Formula & Space group & Case & Functional & Result \\
\hline
Cu$_{2}$LaNi & R$\bar{3}$m, #166 & - & WC & density of states within about 0.2 eV of the Fermi energy 0.823 states/eV per atom; mean Fermi speed 2.998 10⁵ m/s \\
RhPt & Pmmn & - & rSCAN & density of states within about 0.2 eV of the Fermi energy 1.633 states/eV per atom; mean Fermi speed 3.318 10⁵ m/s; energy per atom referenced to the P4/mmm structure -3.60 meV/atom \\
AsHfNbP & P$\bar{6}$m2, #187 & lattice parameters set to HfZrAsP values & rSCAN & density of states within about 0.2 eV of the Fermi energy 0.465 states/eV per atom \\
Au$_{2}$Ta & P6$_{3}$/mmc, #194 & lattice parameters set to TaRh$_{2}$ values & WC & density of states within about 0.2 eV of the Fermi energy 0.550 states/eV per atom \\
C15 Co$_{2}$Ti & - & +1.8% shear deformation between [001] and [110] & r²SCAN+rVV10 & density of states within about 0.2 eV of the Fermi energy 1.340 states/eV per atom \\
S$_{3}$SeVZr & P3m1, #156 & lattice parameters set to ZrSnS$_{3}$Se values & r²SCAN+rVV10 & density of states within about 0.2 eV of the Fermi energy 0.341 states/eV per atom; spin polarization ratio near the Fermi energy 83.52 %; max. atomic spin moment m$_{s}$ 1.448 μB \\
C$_{5}$Ta$_{2}$Ti$_{2}$W & P3m1, #156 & - & HSE06 & density of states within about 0.2 eV of the Fermi energy 0.303 states/eV per atom \\
NbPdZn$_{2}$ & P4/mmm, #123 & - & HSE06 & density of states within about 0.2 eV of the Fermi energy 0.282 states/eV per atom; mean Fermi speed 6.868 10⁵ m/s; Voigt–Reuss–Hill shear modulus 49.76 GPa; polycrystalline Young's modulus (Hill) 134.3 GPa; elastic modulus C$_{11}$ 227.2 GPa; elastic modulus C$_{12}$ 93.69 GPa \\
CuNiSi$_{2}$Ti & I$\bar{4}$m2, #119 & - & PBEsol & density of states within about 0.2 eV of the Fermi energy 0.379 states/eV per atom; Voigt–Reuss–Hill shear modulus 68.17 GPa; polycrystalline Young's modulus (Hill) 180.3 GPa; elastic modulus C$_{11}$ 210.4 GPa; elastic modulus C$_{12}$ 137.6 GPa; elastic modulus C$_{13}$ 138.0 GPa \\
Sn5Ge4Si & Imm2 & - & r²SCAN+SOC & density of states within about 0.2 eV of the Fermi energy 0.049 states/eV per atom \\
AuGeTe$_{4}$ & C2/m, #12 & under biaxial strain of +1.2% in the (010) plane & r2SCAN & density of states within about 0.2 eV of the Fermi energy 0.482 states/eV per atom; strain-induced change in total energy 1.221 meV/atom; average in-plane stress (tensile positive) 0.535 GPa \\
Nb$_{7}$Ta & P4/mmm, #123 & - & SCAN & density of states within about 0.2 eV of the Fermi energy 1.490 states/eV per atom \\
AuInNiSn & P3m1, #156 & biaxially strained by +1.5% in the (11$\bar{2}$0) plane, cell otherwise fixed & PBEsol & density of states within about 0.2 eV of the Fermi energy 0.532 states/eV per atom; mean Fermi speed 7.280 10⁵ m/s; direction-averaged Drude plasma frequency 6.796 eV; ρ × λ (directional average) 9.171 10⁻¹⁶ Ω m²; average in-plane stress (tensile positive) 3.416 GPa \\
Sc4Te3 & R-3m & on the lattice of Sc4Se3 & rVV10 & density of states within about 0.2 eV of the Fermi energy 0.615 states/eV per atom \\
Hf2LiGa & Fm-3m & - & vdW-DF3-opt2 & density of states within about 0.2 eV of the Fermi energy 0.486 states/eV per atom; mean Fermi speed 3.405 10⁵ m/s \\
Pt2Si & I4/mmm & +2.4% biaxial strain in the (100) plane & AM05 & density of states within about 0.2 eV of the Fermi energy 0.247 states/eV per atom; mean Fermi speed 10.87 10⁵ m/s; strain-induced change in total energy 12.54 meV/atom; average in-plane stress (tensile positive) 4.857 GPa \\